Simulation summary

Within r²SCAN, the complex formed by an O-for-Se substitution and a Cl-for-Se substitution in 2H-WSe2 (2H, expt. lattice, +1 charge state) (remark: such values missed their lab check, which had only other elements) is found to have a W 4f ΔBE (initial state, defective minus perfect crystal, 3-atom average at 1.8 Å from the defect center) of 0.96 eV, a Se 3d ΔBE (initial state, defective minus perfect crystal, 6-atom average at 3.5 Å from the defect center) of 0.45 eV and a Se 3d ΔBE (initial state, defective minus perfect crystal, 5-atom average at 3.8 Å from the defect center) of 0.44 eV.
Within r²SCAN, a Cl-for-S substitution in tungstenite (WS2) (P63/mmc) (2H, expt. lattice, +1 charge state) (remark: such values missed their lab check, which had only other elements) is found to have a W 4f ΔBE (initial state, defective minus perfect crystal, 3-atom average at 2.5 Å from the defect center) of 0.71 eV, an initial-state ΔEB(S 2p) w.r.t. perfect crystal (avg. of 6 atoms at r = 3.2 Å from defect center, lower-valued of 2 site types at this r) of 0.46 eV, an initial-state S 2p core-level shift (CLS, binding-energy scale) from pristine bulk for one atom in the shell 3.2 Å from the defect center, higher in value of the shell's 2 site classes of 0.53 eV, a S 2p ΔBE (initial state, defective minus perfect crystal, 3-atom average at 3.5 Å from the defect center) of 0.21 eV, a W 4f ΔBE (initial state, defective minus perfect crystal, 2-atom average at 4.0 Å from the defect center) of 0.43 eV and a S 2p ΔBE (initial state, defective minus perfect crystal, 4-atom average at 4.5 Å from the defect center) of 0.49 eV.